| crystal | case | functional | remark | result |
|---|---|---|---|---|
| a shorted capacitor of polar (Pca21) ZrO2 (001) between Mo(110) electrodes | 8 cation planes thick, bcc Mo strained to fit the film, abrupt single-domain model, polarization counted from cubic fluorite | LDA on r²SCAN+rVV10 geometries | not checked against measurements | out-of-plane electric field in the film (negative if it opposes the polarization) -0.2 MV/cm |
| w-ZnO(0001) parallel-plate capacitor (WSi$_{2}$(110) plates, shorted, V = 0) | 8-cation-plane film, tetragonal WSi$_{2}$ coherently strained to the film, abrupt interfaces, single domain | PBEsol on r²SCAN+rVV10 geometries | not checked against measurements; the electrode is strained by up to 5.8%; carriers spilled into the film in r2SCAN+rVV10, so barriers and fields reflect a pinned band edge, not the interface | out-of-plane electric field in the film (negative if it opposes the polarization) 5.0 MV/cm |
| orthorhombic (Pca2_1) Hf$_{0.5}$Zr$_{0.5}$O$_{2}$(001) ferroelectric capacitor with O-terminated RuO$_{2}$(100) electrodes at zero bias | 8 cation planes thick, ordered alloy, rutile RuO2 strained to fit the film, abrupt single-domain model, polarization counted from cubic fluorite, with 1/2 N added for each outermost cation at its top interface, polarized toward the top interface | r²SCAN+rVV10 | not checked against measurements; sensitive to spin | out-of-plane electric field in the film (negative if it opposes the polarization) -2.0 MV/cm |
| short-circuited W(110)/ZrO$_{2}$(001)/W(110) capacitor with a polar Pca2_1 film | 8 cation planes thick, bcc W strained to fit the film, abrupt single-domain model, polarization counted from cubic fluorite, with 1/2 O added for each outermost cation at its top interface, polarized toward the top interface | PBEsol on r²SCAN+rVV10 geometries | not checked against measurements | out-of-plane electric field in the film (negative if it opposes the polarization) -1.4 MV/cm |
| shorted capacitor of polar (Pca21) Hf0.5Zr0.5O2 (001) on Ti-ended TiN(111) and under RuAl(110) | 8 cation planes thick, ordered alloy, rock-salt TiN and CsCl-type RuAl strained to fit the film, abrupt single-domain model, polarization counted from cubic fluorite, polarized away from the top interface | PBEsol on r²SCAN+rVV10 geometries | not checked against measurements; the film became distorted at an interface | out-of-plane electric field in the film (negative if it opposes the polarization) -5.8 MV/cm |
| a shorted capacitor of polar (Pca21) HfO2 (111) between Ru(0001) electrodes | 6 cation planes thick, hcp Ru strained to fit the film, abrupt single-domain model, polarization counted from cubic fluorite, with 1 O removed for each outermost cation at its top interface, polarized toward the top interface | TASK on r²SCAN+rVV10 geometries | not checked against measurements | out-of-plane electric field in the film (negative if it opposes the polarization) -3.4 MV/cm |
| short-circuited capacitor of tetragonal P42/nmc HfO$_{2}$(100) with Ta-terminated TaN(111) electrodes | 8-cation-plane film at the polar phase's lattice, pseudocubic indices, 4-fold axis in-plane ∥ the polar phase's long axis, rock-salt TaN strained to fit the film, abrupt single-domain | PBEsol on r²SCAN+rVV10 geometries | not checked against measurements; an electrode reconstructed | out-of-plane electric field in the film (magnitude) 0.0 MV/cm |
| WZ ZnO(0001) between (0001)-oriented zirconium plates with no voltage across them | t = 8 cation planes, hcp Zr with in-plane lattice set to the film's, uniformly polarized | r²SCAN+rVV10 | not checked against measurements; an interface reacted; sensitive to the k-mesh; a band edge is near the Fermi level in r2SCAN+rVV10, so carriers may spill into the film | out-of-plane electric field in the film (negative if it opposes the polarization) -0.5 MV/cm |
| wurtzite Al$_{0.67}$Sc$_{0.33}$N(0001) film sandwiched between two Mo(110) electrodes under short-circuit boundary conditions | 8 cation planes thick, ordered alloy with zigzag chains of the rarer cation, bcc Mo strained to fit the film, abrupt single-domain model, with Al in place of the metal of the electrode's first plane at its top interface, polarized toward the top interface | r²SCAN+rVV10 | not checked against measurements; an electrode reconstructed | out-of-plane electric field in the film (negative if it opposes the polarization) 1.9 MV/cm |
| short-circuited Ru(0001)/Hf$_{0.5}$Zr$_{0.5}$O$_{2}$(111)/Ru(0001) capacitor with a polar Pca2_1 film | 6 cation planes thick, ordered alloy, hcp Ru strained to fit the film, abrupt single-domain model, polarization counted from cubic fluorite, with Ge in place of all the outermost cations at its top interface, polarized toward the top interface | LDA on r²SCAN+rVV10 geometries | not checked against measurements; the film became distorted at an interface | out-of-plane electric field in the film (negative if it opposes the polarization) 3.1 MV/cm |
| a shorted capacitor of polar (Pca21) Hf0.5Zr0.5O2 (001) between Pt(111) electrodes | 8 cation planes thick, ordered alloy, fcc Pt strained to fit the film, abrupt single-domain model, polarization counted from cubic fluorite | RPBE on r²SCAN+rVV10 geometries | not checked against measurements; the electrode is strained by up to 5.7%; an electrode reconstructed | out-of-plane electric field in the film (negative if it opposes the polarization) 2.3 MV/cm |
| shorted capacitor of tetragonal (P4mm) BaTiO3 (001) on SrO-ended SrRuO3(001) and under TiN(001) | 17 cation planes thick, ending in TiO2, cubic perovskite SrRuO3 and rock-salt TiN strained to fit the film, abrupt single-domain model, polarized away from the top interface | RPBE on r²SCAN+rVV10 geometries | not checked against measurements; the top electrode is strained by up to 6.1%; sensitive to the k-mesh; sensitive to spin; a band edge is near the Fermi level in r2SCAN+rVV10, so carriers may spill into the film | out-of-plane electric field in the film (negative if it opposes the polarization) -0.1 MV/cm |
| shorted capacitor of monoclinic (P21/c) ZrO2 (001) between RuAl(110) electrodes | 8 cation planes thick, clamped to the polar phase's lattice, twofold axis a along the polar phase's long axis, CsCl-type RuAl strained to fit the film, abrupt single-domain model | PBEsol on r²SCAN+rVV10 geometries | not checked against measurements | out-of-plane electric field in the film (magnitude) 0.4 MV/cm |
| short-circuited Pt(001)/BaTiO$_{3}$(001)/Pt(001) capacitor with a tetragonal P4mm film | 17 cation planes thick, ending in TiO2, fcc Pt strained to fit the film, abrupt single-domain model, with Nb in place of all the outermost cations at its top interface, polarized toward the top interface, reached by spontaneous reversal from the opposite polarity | LDA on r²SCAN+rVV10 geometries | not checked against measurements; a band edge may be pinned at the Fermi level | out-of-plane electric field in the film (negative if it opposes the polarization) 0.4 MV/cm |
| a shorted capacitor of polar (Pca21) Hf0.5Zr0.5O2 (001) between N-ended TiN(111) electrodes | 8 cation planes thick, ordered alloy, rock-salt TiN strained to fit the film, abrupt single-domain model, polarization counted from cubic fluorite, with 1 O removed for each outermost cation at its top interface, polarized away from the top interface | r²SCAN+rVV10 | not checked against measurements | out-of-plane electric field in the film (negative if it opposes the polarization) 12.4 MV/cm |
| short-circuited W(110)/HfO$_{2}$(001)/W(110) capacitor with a polar Pca2_1 film | 8 cation planes thick, bcc W strained to fit the film, abrupt single-domain model, polarization counted from cubic fluorite, with 1/2 O added for each outermost cation at its top interface, polarized away from the top interface | r²SCAN+rVV10 | not checked against measurements | out-of-plane electric field in the film (negative if it opposes the polarization) 1.8 MV/cm |
| wurtzite Al$_{0.67}$Sc$_{0.33}$N(0001) film sandwiched between two W(110) electrodes under short-circuit boundary conditions | 8 cation planes thick, ordered alloy with zigzag chains of the rarer cation, bcc W strained to fit the film, abrupt single-domain model, with 1/3 N removed for each outermost cation at its top interface, polarized toward the top interface | PBEsol on r²SCAN+rVV10 geometries | not checked against measurements | out-of-plane electric field in the film (negative if it opposes the polarization) 0.8 MV/cm |
| shorted capacitor of wurtzite Al0.67Sc0.33N (0001) on Al(111) and under Ru(0001) | 8 cation planes thick, ordered alloy with zigzag chains of the rarer cation, fcc Al and hcp Ru strained to fit the film, abrupt single-domain model, polarized away from the top interface | RPBE on r²SCAN+rVV10 geometries | not checked against measurements | out-of-plane electric field in the film (negative if it opposes the polarization) -1.6 MV/cm |
| a shorted capacitor of polar (Pca21) Hf0.5Zr0.5O2 (001) between B-ended ZrB2(0001) electrodes | 8 cation planes thick, ordered alloy, AlB2-type ZrB2 strained to fit the film, abrupt single-domain model, polarization counted from cubic fluorite | LDA on r²SCAN+rVV10 geometries | not checked against measurements | out-of-plane electric field in the film (negative if it opposes the polarization) 4.3 MV/cm |
| orthorhombic (Pca2_1) ZrO$_{2}$(001) ferroelectric capacitor with Ti-terminated TiN(111) electrodes at zero bias | 8 cation planes thick, rock-salt TiN strained to fit the film, abrupt single-domain model, polarization counted from cubic fluorite, with 1/2 F added for each outermost cation at its top interface, polarized away from the top interface | TASK on r²SCAN+rVV10 geometries | not checked against measurements; a band edge is near the Fermi level in r2SCAN+rVV10, so carriers may spill into the film | out-of-plane electric field in the film (negative if it opposes the polarization) -4.3 MV/cm |
| wurtzite AlN(0001) film sandwiched between two Ag(001) electrodes under short-circuit boundary conditions | 8 cation layers thick, fcc Ag strained to match the film, abrupt interfaces, single domain | PBEsol on r²SCAN+rVV10 geometries | not checked against measurements; the electrode is strained by up to 7.0%; an electrode reconstructed | out-of-plane electric field in the film (negative if it opposes the polarization) -7.9 MV/cm |
| short-circuited capacitor of tetragonal P4mm KNbO$_{3}$(001) with VN(001) electrodes | 17 cation planes thick, ending in KO, rock-salt VN strained to fit the film, started as one domain, polarity named as it started | RPBE on r²SCAN+rVV10 geometries | not checked against measurements; the film split into two opposed domains, so its polarization and field are only means; carriers spilled into the film in r2SCAN+rVV10, so barriers and fields reflect a pinned band edge, not the interface; rough, as the potential in the film isn't linear | out-of-plane electric field in the film (negative if it opposes the polarization) -0.1 MV/cm |
| a shorted capacitor of wurtzite AlN (0001) between Ru(0001) electrodes | 8 cation planes thick, hcp Ru strained to fit the film, abrupt single-domain model, with 2/3 N added for each outermost cation at its top interface, polarized away from the top interface | LDA on r²SCAN+rVV10 geometries | not checked against measurements | out-of-plane electric field in the film (negative if it opposes the polarization) 7.2 MV/cm |
| short-circuited W(110)/Hf$_{0.5}$Zr$_{0.5}$O$_{2}$(001)/W(110) capacitor with a polar Pca2_1 film | 8-cation-plane ordered-alloy film, bcc W electrodes strained to the film's in-plane lattice, abrupt monodomain model, P referenced to cubic fluorite, top electrode's interfacial plane replaced by Nb, polarization directed toward the top interface | TASK on r²SCAN+rVV10 geometries | not checked against measurements | out-of-plane electric field in the film (negative if it opposes the polarization) -1.8 MV/cm |